[PET-OMat-S (machine-learned potential)] RuCuZn2 in Fm-3m, (110)-oriented surface, 8.3 Å thick layer: surface formation energy = 1.36 J/m²
[PBEsol] Ti3Fe4Ga in P4/mmm, neutral V_Ti (14-fold site), 32-atom simulation cell, with respect to the elemental phases: defect formation enthalpy ΔH_f = 4.87 eV
[LDA] Sc3Zr in P-6m2, (11-20)-oriented surface, 4.9 Å thick layer (remark: doubtful: it includes the strain energy of another functional's geometry): surface formation energy = 1.50 J/m²
[vdW-DF-cx] Pd2Au3Cu in C2/m, Cd_Pd (site 1 of 3), substituted fraction x = 1/12 (remark: doubtful: it includes the strain energy of another functional's geometry): substitution energy E_sub = -0.66 eV
[PET-OMat-S+D3(BJ) (machine-learned potential)] Hf3TiS8 in R-3m, sheet, 1 layer: cleaving energy = 0.38 J/m²
[MACE-MPA-0 (machine-learned potential)] Cu8Sb in I4/mmm, neutral Cu vacancy (next to 11 Cu and 1 Sb), 27-atom cell, Cu-rich: defect formation enthalpy ΔH_f = 0.89 eV
[r²SCAN] Co5Al in P-62m (remark: doubtful): Hill-averaged shear modulus G_H = 78.71 GPa, modulus of elasticity (Hill average) = 208.8 GPa, c11 = 316.5 GPa, c12 = 189.8 GPa, c13 = 105.7 GPa, c33 = 373.4 GPa
[LDA] Ti2CrRh in P4/mmm: N(E) within ~0.2 eV of E_F = 0.768 states/eV per atom, average v_F = 3.265 10⁵ m/s, Hill-averaged shear modulus G_H = 81.20 GPa, modulus of elasticity (Hill average) = 216.1 GPa, c11 = 332.2 GPa, c12 = 167.3 GPa
[HSE06] Sc2SnN in R-3m, (11-20)-oriented surface, 9.8 Å thick layer: calculated bandgap = 0.00 eV
[HSE06] wurtz-stannite Cu2CdSiSe4: calculated largest eigenvalue gap in the neighborhood of the Fermi level = 1.587 eV, calculated E_gap (HOMO-LUMO) = 1.587 eV
[PBEsol+D3(BJ)] CsH2N in P2_1/m, (010)-oriented surface, 10.4 Å thick layer: VBM depth below vacuum = 2.95 eV
[r²SCAN] Ga7P3As3Sb in Cm, neutral Ga vacancy (site 6 of 7), 42-atom cell: mean radial displacement of the defect's first coordination shell (positive outward) = -0.202 Å, maximum change in position of a host atom = 0.232 Å
[optB88-vdW] PtNi3 in I4/mmm, (100)-oriented surface, 7.2 Å thick layer: electron work function = 5.06 eV
[r²SCAN] BaMgAsH in P3m1, (11-20)-oriented surface, 9.0 Å thick layer: surface formation energy = 0.75 J/m²
[r²SCAN] Ba4SrAu in P21/m, (110) surface, 10.6 Å film: average nearest-neighbour interatomic distance = 3.480 Å, extent of the slab's atomic coordinates along the surface normal = 9.728 Å, shortest interatomic contact = 3.096 Å
[r²SCAN] PdAu2Sn3 in R-3c, Ag_Pd, substituted fraction x = 1/4: substitution energy E_sub = 1.14 eV
[HSE06] Sr2NiF6 in P-3m1: bulk elastic modulus = 84 GPa
[HSE06] AgIn2 in Fm-3m, neutral V_Ag, 24-atom supercell, Ag-rich conditions (remark: doubtful: it includes the strain energy of another functional's geometry): defect formation enthalpy ΔH_f = 0.49 eV
[rev-vdW-DF2] In7GaS8 in Cm: average distance from Ga to its 4 nearest neighbors = 2.461 Å, average distance from In to its 4 nearest neighbors = 2.599 Å
[vdW-DF2] ZrCoZn in P2_1/m: calculated bandgap = 0.00 eV
[optB88-vdW] Pd8AgZn2 in Immm, (010)-oriented surface, 10.3 Å thick layer (remark: doubtful: it includes the strain energy of another functional's geometry): surface formation energy = 1.63 J/m²
[PBEsol] LaCuO3 in Ama2, (010) surface, 6.3 Å film: surface formation energy = 0.98 J/m²
[r²SCAN+rVV10] delta-Al3Ni2, Cr_Al (6-fold site), substituted fraction x = 1/18: N(E) within ~0.4 eV of E_F = 0.340 states/eV per atom, spin polarization near E_F = 15.84 %, cell spin magnetic moment = 3.474 μB, maximum site-projected spin moment = 3.134 μB
[rVV10] TiMoSTe3 in P3m1, neutral S-on-Mo antisite, 54-atom cell (remark: doubtful): cell spin magnetic moment = 0.001 μB
[MS-B86bl] paramontroseite VO2: N(E) within ~0.4 eV of E_F = 0.379 states/eV per atom, spin polarization near E_F = 99.92 %, maximum site-projected spin moment = 1.098 μB
[PET-MAD-S 1.6 (machine-learned potential)] CuAlGe in F-43m: frequency of the lowest Γ-point optical mode (negative values denote imaginary frequencies) = 200.2 cm^-1
[PBEsol] Ti7Ni6 in R-3m, (10-11)-oriented surface, 12.3 Å thick layer: surface formation energy = 2.54 J/m²
[mBEEF] Ga3P2As in P6_3mc: calculated largest eigenvalue gap in the neighborhood of the Fermi level = 1.451 eV, calculated E_gap (HOMO-LUMO) = 1.451 eV
[HSE06] RbBeF3 in P2_12_12_1, (001)-oriented surface, 18.8 Å thick layer: EA = 0.51 eV
[mBEEF] Mo2RuAl5 in P4/mmm, neutral Al_Mo (next to 12 Al), periodic cell with 32 atoms: N(E) within ~0.4 eV of E_F = 0.592 states/eV per atom
[PBEsol] CaZrP in P4/nmm, (001)-oriented surface, 7.7 Å thick layer: N(E) within ~0.2 eV of E_F = 0.296 states/eV per atom
[PBEsol] Ti2Co3NiGe4 in C222: E_form = -0.37 eV per atom